Simulation summary

DFT-r2SCAN predicts that Ti₃CrRu₈GaGe₃ (No. 221) has an elastic shear modulus of 132 GPa and a Young's modulus of 335 GPa.
r2SCAN+U gives Cs4Li2Cu5AlF24 (P2/m) an elastic shear modulus of 30 GPa and a Young's modulus of 76 GPa.
DFT-r2SCAN gives Fe₃NS₂ (No. 1) an elastic shear modulus of 30 GPa and a Young's modulus of 82 GPa.
DFT-r2SCAN predicts that TaMn₂Fe₆ (No. 44) has an elastic shear modulus of 93 GPa and a Young's modulus of 232 GPa.
DFT-r2SCAN predicts that Al3SbTe3 (R3m) has an elastic shear modulus of 24 GPa and a Young's modulus of 61 GPa.
r2SCAN+rVV10 predicts that Cu₂P₂O₇ (No. 2) has an elastic shear modulus of 48 GPa and a Young's modulus of 119 GPa.
r2SCAN+U gives ramsdellite MnO2 (Pnma) an elastic shear modulus of 84 GPa and a Young's modulus of 211 GPa.
DFT-r2SCAN predicts that CrTi₂N₃ (No. 71) has an elastic shear modulus of 187 GPa and a Young's modulus of 457 GPa.
DFT-r2SCAN gives PaBC (No. 63) an elastic shear modulus of 145 GPa and a Young's modulus of 357 GPa.
DFT-r2SCAN predicts that Y₃TcO₇ (No. 20) has an elastic shear modulus of 76 GPa and a Young's modulus of 197 GPa.
r2SCAN+U predicts that ScMoO₃ (No. 148) has an elastic shear modulus of 72 GPa and a Young's modulus of 193 GPa.
r2SCAN+D4 predicts that W₂O₅I₂ (No. 15) has an elastic shear modulus of 31 GPa and a Young's modulus of 78 GPa.